Computed values

* CoAl3 (space group P63/mmc): HSE06 elastic constant C33 314.9 GPa, elastic constant C44 71.53 GPa, Poisson's ratio (Hill average) 0.274, longitudinal speed of sound in a polycrystal 7.571 km/s, transverse speed of sound in a polycrystal 4.227 km/s, elastic Debye temperature 586.6 K
* rhombohedral In2B5N6P (space group No. 160): PBEsol elastic constant C33 505.0 GPa, elastic constant C44 100.6 GPa, Poisson's ratio (Hill average) 0.314, longitudinal speed of sound in a polycrystal 7.963 km/s, transverse speed of sound in a polycrystal 4.149 km/s, elastic Debye temperature 661.5 K
* trigonal Li2PbF6 (lithium hexafluoroplumbate(IV)) (space group No. 162): PBEsol elastic constant C33 98.44 GPa, elastic constant C44 43.21 GPa, Poisson's ratio (Hill average) 0.259, longitudinal speed of sound in a polycrystal 4.290 km/s, transverse speed of sound in a polycrystal 2.447 km/s, elastic Debye temperature 359.4 K
* hexagonal Al3Au2Y (space group No. 191): PBEsol elastic constant C33 237.5 GPa, elastic constant C44 56.20 GPa, Drude plasma energy (mean over directions) 5.391 eV, Drude plasma energy (in the basal plane) 5.523 eV, Drude plasma energy (along c) 5.119 eV, resistivity times mean free path, ρλ (mean over directions) 15.08 10⁻¹⁶ Ω m²
* trigonal ordered Nb0.5Ta0.5Mo2 (space group No. 156): PBEsol elastic constant C33 371.4 GPa, elastic constant C44 120.2 GPa, Drude plasma energy (mean over directions) 7.442 eV, Drude plasma energy (in the basal plane) 7.735 eV, Drude plasma energy (along c) 6.818 eV, resistivity times mean free path, ρλ (mean over directions) 7.550 10⁻¹⁶ Ω m²
* tetragonal YMgNO (space group No. 123): PBEsol elastic constant C33 355.8 GPa, elastic constant C44 119.8 GPa, Poisson's ratio (Hill average) 0.205, longitudinal speed of sound in a polycrystal 8.094 km/s, transverse speed of sound in a polycrystal 4.928 km/s, elastic Debye temperature 698.2 K
* tetragonal Sn3CGe2 (space group No. 119): PBEsol elastic constant C33 101.2 GPa, elastic constant C44 42.09 GPa, Poisson's ratio (Hill average) 0.287, Vickers hardness (empirical estimate) 5.061 GPa, longitudinal speed of sound in a polycrystal 4.339 km/s, transverse speed of sound in a polycrystal 2.372 km/s
* Nb4RuAlN2 (space group P-6m2): PBEsol elastic constant C33 374.1 GPa, elastic constant C44 97.04 GPa, Poisson's ratio (Hill average) 0.293, longitudinal speed of sound in a polycrystal 6.776 km/s, transverse speed of sound in a polycrystal 3.668 km/s, elastic Debye temperature 508.8 K